{"compound": "Al4N2PAs", "space_group": "R3m", "method": "DFT-PBEsol", "density of states within about 0.4 eV of the Fermi energy [states/eV per atom]": 0.124}